Calculated properties

Calculations on the gas-phase dissociative electron attachment e⁻ + GeH3(NMe2) → GeH3⁻ + NMe2 with ωB97M-V//ωB97X-D3(BJ) (remark: not checked against measurements) yield a thermochemical threshold E$_{th}$(0 K) of 1.35 eV.

Calculations on an O vacancy holding one H in amorphous In-Zn oxide (In:Zn = 1:5) (site-averaged) with HISS + transition-state theory with r²SCAN prefactors (remark: a learned potential made the glass; not checked against measurements; in r2SCAN it would probably ionise first at some sites) yield a common logarithm of the jump frequency in s⁻¹, lowest-barrier step from H on a metal to a hydroxyl group, charge +1, 100 °C of -6.7, a common logarithm of the jump frequency in s⁻¹, lowest-barrier step from H on a metal to a hydroxyl group, charge +1, 250 °C of -1.0 and a common logarithm of the jump frequency in s⁻¹, lowest-barrier step from H on a metal to a hydroxyl group, charge +1, 400 °C of 2.2.

With HSE06, we obtain for interstitial H atom in the vicinity of the a-ZrO$_{2}$/a-SiO$_{2}$ interface (d = 4.6 Å from interface 1 into a-ZrO$_{2}$, bonding: 1 O (q = +1), 3 Zr (q = -1)) (remark: one site in one model; a metastable level; the H stays a proton, with its electrons on the stack's own atoms; its depth differs with its charge; this method missed its lab check) an E(0/-1) − E$_{V}$, with E$_{V}$ of amorphous ZrO$_{2}$ of 2.62 eV, a thermodynamic transition level (0/-1), energy below the conduction band minimum of amorphous ZrO$_{2}$ of 2.45 eV, an E(0/-1) − E$_{V}$, with E$_{V}$ of amorphous SiO$_{2}$ of 3.32 eV and a thermodynamic transition level (0/-1), energy below the conduction band minimum of amorphous SiO$_{2}$ of 4.16 eV.

With r²SCAN ΔSCF, we obtain for interstitial H next to interstitial O in monoclinic ZrO2 (P21/c) (charge -1, atom: O with 1 H at 0.97 Å, 3 Zr at 2.19 to 2.38 Å and 6 O at 2.32 to 2.65 Å, part of the defect) (remark: such values missed their lab check) an O 1s core-level shift with respect to the site-averaged pristine bulk value of 0.84 eV, an O 1s initial-state CLS vs. site-averaged O in the defect-free host of 0.23 eV and a final-state contribution to the O 1s core-level shift relative to the average over O sites in the perfect crystal of 0.61 eV.